Computed values

[LAK with a full core hole on r2SCAN geometries] amorphous phase of In-Ga-Zn-O with 1:1:4 cation stoichiometry, O atom (neighbours Zn at 1.99 Å (which has 4 O), Zn at 2.07 Å (3 O), In at 2.11 Å (5 O), In at 2.22 Å (6 O); 3.22 Å from the defect) at an O vacancy (charge 0; the missing O was bonded to 4 Zn; nearest metals Zn at 1.6 Å, Zn at 1.7 Å, Zn at 1.8 Å, Zn at 1.8 Å and Ga at 3.5 Å), 1 eV broadening, energy scale calibrated to ZnO's measured peak (remark: such values missed their lab check; a learned potential made the glass): O K-edge absorption onset at a cross section of 0.25 Mb = 531.69 eV, intensity-weighted mean energy of the O K-edge absorption (528–548 eV) = 538.48 eV, 1st peak energy in O K-XANES (of 2 peaks) = 533.0 eV, E_peak (O K-edge XAS, 2nd of 2 peaks) = 540.4 eV
[r2SCAN with half a core hole] amorphous In-Ga oxide (In:Ga = 1:5), O atom (neighbours Ga at 1.87 Å (which has 4 O), Ga at 1.97 Å (4 O), In at 2.27 Å (5 O), In at 2.47 Å (6 O); 1.48 Å from the defect) at an O vacancy (charge +2; the missing O was bonded to 3 Ga; nearest metals Ga at 1.6 Å, Ga at 2.0 Å, Ga at 2.1 Å, In at 2.9 Å and Ga at 3.6 Å), 1 eV broadening, energy scale calibrated to ZnO's measured peak (remark: such values missed their lab check; a learned potential made the glass): O K-edge absorption onset at a cross section of 0.25 Mb = 532.45 eV, intensity-weighted mean energy of the O K-edge absorption (528–548 eV) = 538.71 eV, 1st peak energy in O K-XANES (of 2 peaks) = 534.4 eV, E_peak (O K-edge XAS, 2nd of 2 peaks) = 541.7 eV
[LAK with a full core hole on r2SCAN geometries] a-GaZnO (Ga:Zn = 1:2), mean spectrum of 8 random O atoms, defect-free, quenched sample 2, 1 eV broadening, energy scale calibrated to ZnO's measured peak (remark: such values missed their lab check; a learned potential made the glass): O K-edge absorption onset at a cross section of 0.25 Mb = 532.28 eV, intensity-weighted mean energy of the O K-edge absorption (528–548 eV) = 538.59 eV, photon energy at the only peak of the oxygen K-edge X-ray absorption spectrum = 534.4 eV
[LAK with a full core hole on r2SCAN geometries] amorphous Ga-Zn oxide (Ga:Zn = 1:5), O atom (neighbours Zn at 1.79 Å (which has 3 O), Zn at 1.91 Å (4 O), Zn at 1.91 Å (4 O); 3.02 Å from the defect) at an O vacancy (charge 0; the missing O was bonded to 1 Ga and 2 Zn; nearest metals Ga at 1.5 Å, Zn at 1.5 Å, Zn at 2.2 Å, Zn at 3.2 Å and Zn at 3.6 Å), 1 eV broadening, energy scale calibrated to ZnO's measured peak (remark: such values missed their lab check; a learned potential made the glass): O K-edge absorption onset at a cross section of 0.25 Mb = 531.25 eV, intensity-weighted mean energy of the O K-edge absorption (528–548 eV) = 538.80 eV, 1st peak energy in O K-XANES (of 4 peaks) = 534.0 eV, E_peak (O K-edge XAS, 2nd of 4 peaks) = 536.7 eV, energy of the 3rd of 4 peaks in the O K-edge XAS spectrum = 544.7 eV, position of the 4th of 4 absorption peaks at the O K edge = 546.8 eV